Computed values

[ωB97M-V//r2SCAN+rVV10] sixfold-coordinated site on the α-AlF3 (01-12) surface, reaction Al* + 3 F* + 2 CH3COOH(g) → Al vacancy + AlF(CH3COO)2(g) + 2 HF(g) at a top Al atom (originally bonded to 6 F), 1.92 nm² cell (remark: r2SCAN+rVV10 missed its lab check on which materials etch): overall reaction energy per atom removed = 5.10 eV
[r2SCAN+rVV10] (001) surface of SnF4, reaction Sn* + 4 F* + 3 CH3COOH(g) → Sn vacancy + SnF(CH3COO)3(g) + 3 HF(g) at a top Sn atom (originally bonded to 6 F), 1.65 nm² cell (remark: this method missed its lab check on which materials etch): overall reaction energy per atom removed = 3.77 eV
[RPBE//r2SCAN+rVV10] (01-12) surface of InF3, reaction In* + 3 F* + 2 CF3COOH(g) → In vacancy + InF(CF3COO)2(g) + 2 HF(g) at a top In atom (originally bonded to 6 F), 1.17 nm² cell (remark: r2SCAN+rVV10 missed its lab check on which materials etch): overall reaction energy per atom removed = 2.77 eV
[RPBE//r2SCAN+rVV10] fluorinated m-ZrO2(-111) with 18.0 F/nm², reaction Zr* + 4 F* + 4 CH3SH(g) → Zr vacancy + Zr(SCH3)4(g) + 4 HF(g) at a top Zr atom (originally bonded to 6 F; already out on the surface, 6.4 Å from its lattice site), in a rebuilt form of the surface, 1.33 nm² cell (remark: r2SCAN+rVV10 missed its lab check on which materials etch; the surface has many rebuilt forms, and lower ones may exist; the surface is metastable, as it has a lower form): overall reaction energy per atom removed = 4.91 eV
[ωB97M-V//r2SCAN+rVV10] fluorinated α-Al2O3(0001), with 15.3 F per nm², reaction Al* + 3 F* + NH3(g) → Al vacancy + AlF2(NH2)(g) + HF(g) at a top Al atom (originally bonded to 3 O and 3 F), 1.37 nm² cell (remark: r2SCAN+rVV10 missed its lab check on which materials etch): overall reaction energy per atom removed = 5.49 eV